TASK on r²SCAN geometries predicts that GaSb (F-43m) with Ge replacing 3.12% of the Ga atoms (5.5×10²⁰ cm⁻³) (neutral dopants in a periodic supercell, lattice constants fixed at the undoped r2SCAN+rVV10 values, without SOC) (remark: not checked against measurements) has an electron–dopant coupling strength (RMS matrix element × cell volume, Δk = 0.89 Å⁻¹, 0.14 eV from the CB edge) of 160 eV Å³.
r²SCAN+rVV10//rev-vdW-DF2 predicts that Al(C$_2$H$_5$)$_3$(ads) → Al(C$_2$H$_5$)$_2$(ads) + C$_2$H$_5$(ads) on the Al-terminated (110) surface of Al$_3$Ti at a CH$_3$CH(CH$_3$)O precoverage of 2.9 nm⁻² (simulation cell of 1.4 nm² in the surface plane) (remark: the same calculation in rev-vdW-DF2 missed its lab check on clean surfaces' barriers; an adsorbed state may be short-lived; the layer rearranges into a lower form than its reference) has a transition-state energy relative to the adsorbed reactant of 0.11 eV.
optB88-vdW//rev-vdW-DF2 gives Ni(PF$_3$)$_4$ on the Ni/Si-terminated (111) surface of NiSi at an initial I coverage of 3.9 atoms nm⁻² (simulation cell of 1.54 nm² in the surface plane) (remark: the same calculation in rev-vdW-DF2 missed its lab check on clean surfaces) a chemisorption or physisorption energy (negative if bound) of -0.79 eV and an adsorption energy penalty vs. the clean surface (positive = weaker binding) of -0.05 eV.
DD-RSH-CAM predicts that Pb on Cd's site in zinc-blende CdS (F-43m) has a ZPL of the conduction-band-to-defect transition (initial charge state +1) of 1.37 eV, a structural relaxation energy after a defect of charge +1 captures an electron of 0.46 eV, a ⟨ħω⟩ (e⁻ capture, initial q = +1) of 33 meV, a lower limit on the Huang–Rhys factor for electron capture by a center of charge +1 of 13.9, a configuration-coordinate crossing-point barrier for electron capture by the +1 charge state of 0.44 eV and a peak emission energy E$_{em}$ for electron capture at charge +1 (if radiative) of 0.90 eV.
PBEsol on r²SCAN geometries gives Ir migration by the vacancy mechanism in TaN (P-6m2) (on Ta's site, paired with a vacancy of Ta) (remark: not checked against measurements; may not be converged with the cell's size) a solute–vacancy binding enthalpy at 0 K (positive when the pair is bound) of 1.81 eV.
PBEsol on r²SCAN geometries predicts that a recoiling As atom in InGaAs2 (CuAu-ordered zinc blende structure, bonded to 2 Ga and 2 In, 144-atom cell at 0 K, kicked along [1 -0.15 -0.7], 42° from pointing at a bonded neighbour, on a line that passes 1.1 Å from the As atom 4.2 Å ahead, one trajectory after a recoil of 15.7 eV) (remark: not checked against measurements) has a trajectory maximum of E$_{pot}$ − E$_{pot}$(perfect crystal) of 10.93 eV.
r²SCAN+rVV10 predicts that the reaction Ti(NMe2)4* → Ti vacancy + Ti(NMe2)4(g) at a top Ti atom (originally bonded to 4 O and 2 F) on fluorinated anatase TiO$_2$(101) carrying 10.3 F/nm² (lateral cell area of 1.16 nm²) (remark: not checked against measurements; a state may be metastable) has a desorption energy (E$_{des}$) of the etch product of 2.43 eV.
r²SCAN+rVV10 predicts that a single Pt adatom on Nb(100) has an energy change when the adatom swaps with a surface atom of 0.763 eV.
r²SCAN predicts that interstitial Br in AuAl2 (Fm-3m) (most stable site, Br next to 4 Al and 1 Au, host Au displaced off the lattice sites) has a smallest ħω of the three localized Br modes in a rigid host lattice of 12 meV, an energy quantum of the second-highest of the three localised bromine vibrations with the host held fixed of 12 meV and a highest Br vibrational frequency ħω in the rigid-lattice approximation of 17 meV.
HSE06 gives Ga on Mg's site next to a vacancy of Mg in MgO (Fm-3m) (charge +2, spin 3/2, about C2v symmetry, nucleus: O with 6 Mg at 2.08 to 2.14 Å, 2.95 Å from the atom with the most spin, mean of 4 alike) a ¹⁷O A$_{iso}$ of -0.41 MHz, an A$_{dip}$(¹⁷O) (A∥ = A$_{iso}$ + 2A_dip) of -1.40 MHz, a ¹⁷O NQCC of -0.53 MHz, a nuclear quadrupole coupling asymmetry η of 0.66, an atomic spin population (Voronoi partitioning) of 0.022 electrons and a PAW-sphere p spin population of the atom of 0.020 electrons.
a mean-field microkinetic model on optB88-vdW//rev-vdW-DF2 (worse than guessing on published processes) predicts that Ru growth on the Ru(10-11) surface by thermal ALD with Ru(acac)3/O$_2$/H$_2$ cycles (doses: 10 Pa for 2 s then 100 Pa for 10 s then 100 Pa for 10 s, with 5 s purges, acac: acetylacetonate) (remark: this model missed its lab check; the precursor already loosens a ligand as it lands; the model has no sink for the precursor's carbon, so any that stays limits growth; saturation is unsure, as dense layers rebuild the surface; no growth of Ru; that may be false, as this functional puts deposition too far uphill) has a net growth per cycle (GPC) of Ru at 100 °C of 0.0086 atoms/nm².
HISS gives a $\mathrm{Ag_{C}}$ center in cubic diamond (carbon) (N↑ − N↓ equivalent to 2 μB at q = -1 and 1 μB at q = -2) (remark: the spin is unsure; such values missed their lab check) an E$_{em}$ for electron capture at q = -1 (vertical, if radiative) of 1.07 eV, an E$_{abs}$ for electron photoemission to the conduction band from q = -2 (vertical) of 1.33 eV, an E$_{em}$^vert (h⁺ capture, initial q = -2) of 4.69 eV and a vertical hole photoionization energy of the defect in charge state -1 of 4.95 eV.
LAK on r²SCAN geometries gives an O atom (neighbours Ga at 1.95 Å (which has 4 O), Zn at 2.02 Å (5 O), Zn at 2.11 Å (4 O), Zn at 2.24 Å (4 O); 1.94 Å from the defect) at an O vacancy holding one H (charge 0; as H on metal; the missing O was bonded to 1 Ga and 3 Zn; nearest metals Zn at 1.5 Å, Ga at 2.0 Å, Zn at 2.5 Å, Ga at 3.1 Å and Zn at 3.1 Å) in amorphous phase of In-Ga-Zn-O with 1:3:6 cation stoichiometry (remark: not checked against measurements; a learned potential made the glass; this form is never the stable one in HSE06) a ¹⁷O Fermi contact term of -78.0 MHz, a ¹⁷O hyperfine principal value (smallest in magnitude) of -55.0 MHz, a ¹⁷O hyperfine principal value (intermediate in magnitude) of -56.0 MHz and a largest-magnitude principal value of the ¹⁷O hyperfine tensor of -123 MHz.
r²SCAN predicts that an O atom (bonded to 4 Zn; 2.62 Å from the defect) at interstitial H (charge -1; as H on metal; nearest metals Zn at 1.6 Å, In at 1.9 Å, Zn at 2.2 Å, Zn at 3.1 Å and In at 3.2 Å) in amorphous In-Zn oxide (In:Zn = 1:5) (remark: not checked against measurements; a learned potential made the glass; usually not the lowest form at this charge; includes a lasting rearrangement of the glass; without the cell's charged background, about 0.2 eV higher per unit of positive charge; with the core hole its sign may differ) has an initial-state ΔBE(O 1s) vs. the O mean in the defect-free film of 0.12 eV and a defect-induced initial-state shift in the O 1s binding energy of the same atom of 0.31 eV.
r²SCAN on HSE06 geometries gives a $\mathrm{Sc_{La}}$ center in hexagonal lanthanum oxide (P-3m1, no. 164) (charge -1, spin 1/2, about Cs symmetry, nucleus: La with 7 O at 2.33 to 2.77 Å, 6.73 Å from the atom with the most spin, mean of 2 alike) (remark: the cell is far too small for this state) an atomic spin population (Voronoi partitioning) of 0.006 electrons.
r²SCAN+rVV10 predicts that the band of the Ge-H stretch of GeH bonded to Ge and two Si (one mode per cell) at the reacting site after the step SiH2* → SiH* + H* (bridging neighbouring atoms of two dimers in one row (Ge and Ge)) on otherwise clean Si(001) (2 × 1), top layer Ge (lateral cell size 2.4 nm²) (remark: the product may have lower forms) has a harm. freq. of 2061 cm-1, an anharmonic vibrational frequency in the Morse approximation of 1980 cm-1 and a harmonic vibrational frequency upon H-to-D isotopic substitution of 1467 cm-1.
r²SCAN+rVV10 predicts that Si-substituted wurtzite Al$_{0.75}$Sc$_{0.25}$N (cation-site fraction 6.25%) with compensating cation vacancies (cation-site fraction 2.08%) ((0001) film, 0% biaxial strain, Al$_{32}$Sc$_{12}$Si$_3$N$_{48}$ SQS cell, homogeneous polarization switching via the h-BN-like structure) has a transition-state cell volume normalized per cation site of 20.09 Å3, a lattice parameter ratio c/a of the transition-state structure of 1.400 and a calculated band gap (at the transition state) of 2.24 eV.
r²SCAN gives interstitial H (charge -1) in a-InGaO (In:Ga = 3:1) (remark: not checked against measurements; a learned potential made the glass; without the cell's charged background, about 0.2 eV higher per unit of positive charge; with the core hole its sign may differ; some sites may ionize in a larger cell; some sites aren't minima in HSE06; some sites include a lasting rearrangement of the glass; most sites probably have a lower form) an initial-state O 1s core-electron binding energy shift (ΔCEBE) from the same atoms in the defect-free host, averaged over O within 4 Å of the defect, mean of 34 sites sampled of -0.11 eV, a lowest of 34 per-site averages of the initial-state O 1s XPS binding energy shift for oxygen within 4 Å of the defect, with respect to the same atoms in its absence of -0.23 eV and an initial-state ΔE$_B$(O 1s) (mean for the defect's O neighbors within 4 Å, referenced to the same atoms in the defect-free cell, highest of 34 sites) of 0.07 eV.
r²SCAN gives an O atom (bonded to 1 In and 2 Ga at 1.78 to 2.09 Å) in amorphous In-Ga-Zn oxide (In:Ga:Zn = 3:2:1) (defect-free, quenched sample 8) (remark: such values missed their lab check; a learned potential made the glass) a ¹⁷O quadrupolar coupling constant C_Q of 5.03 MHz and an asymmetry parameter of the nuclear quadrupole interaction of 0.63.
CCSD(T)//ωB97X-D3(BJ) predicts that the gas-phase dissociation SiMe3(NHtBu) → SiMe2(NHtBu) + CH3 (remark: not checked against measurements) has a bond cleavage energy at 0 K of 3.89 eV.
HSE06 gives B on Al's site in rhombohedral LaAlO3 (R-3c) (remark: this charge state isn't settled) a shortest B–O separation, defect charge +4 of 1.45 Å, a distance of the B atom from the lattice site, charge +4 of 0.61 Å, a shortest B–O separation, defect charge +2 of 1.46 Å, a distance of the B atom from the lattice site, charge +2 of 0.68 Å, a shortest B–O separation, defect charge 0 of 1.39 Å and a distance of the B atom from the lattice site, charge 0 of 0.90 Å.
r²SCAN+rVV10 predicts that polar orthorhombic (Pca21) HfO2 with Al on 6.25% of the cation sites and W on 3.12% of the cation sites (stress-free, one quasi-random Hf29Al2WO64 cell, uniform polarization reversal with oxygen crossing the cation planes, through Pbcm) has a mean distance moved by the anions relative to the cations of 0.772 Å and an effective anion charge averaged over the switching path of -2.04 e.
LAK on r²SCAN geometries predicts that a Ga atom (bonded to 4 O; 2.73 Å from the defect) at an O vacancy (charge +2; the missing O was bonded to 2 Ga and 1 Zn; nearest metals Ga at 1.7 Å, Ga at 2.0 Å, Zn at 2.3 Å, Ga at 2.6 Å and Ga at 2.7 Å) in a-GaZnO (Ga:Zn = 1:1) (remark: such values missed their lab check; a learned potential made the glass) has a C_Q(⁷¹Ga) of -19.8 MHz.
r²SCAN gives an O atom (bonded to 2 In and 1 Ga; 3.50 Å from the defect) at interstitial H (charge -1; as a hydroxyl; nearest metals Ga at 2.4 Å, Ga at 2.4 Å, In at 3.0 Å, In at 3.0 Å and Zn at 3.3 Å) in amorphous phase of In-Ga-Zn-O with 3:1:1 cation stoichiometry (remark: such values missed their lab check; a learned potential made the glass; metals trap two of the electrons, and in HSE06 such forms are almost never as stable as charge +1; includes a lasting rearrangement of the glass) a ¹⁷O quadrupolar coupling constant C_Q of 5.44 MHz and an asymmetry parameter of the nuclear quadrupole interaction of 0.46.